According to r2SCAN+rVV10, the reaction (O)2Sn(NMe2)2* + H2O → (O)2Sn(NMe2)(OH)* + HNMe2 (co-reactant's ligand exchange; following O-H* + Sn(NMe2)4 → O-Sn(NMe2)3* + HNMe2 and then O-H* + O-Sn(NMe2)3* → (O)2Sn(NMe2)2* + HNMe2; the grafted Sn is bonded to two O of the surface) on amorphous SiO2 with 4.1 OH per nm² (1.45 nm² cell) (remark: one patch of a glass that a learned potential made) has a post-reaction bond distance R(Sn-O) of the newly formed bond of 1.97 Å and a post-reaction bond distance R(H-O) of the newly formed bond of 0.98 Å.
At the r2SCAN meta-GGA level, an O vacancy near the interface of HfO2/SiO2 on Si(001) (0.1 Å into the amorphous HfO2 from interface 3, the second interface of SiO2 with HfO2, at a site bonded to 2 Hf + 1 Si) (remark: one site in one model; a lower structure may be missing; the same calculation in HSE06 missed its lab check) shows an effective U for charge state +1 of -1.89 eV.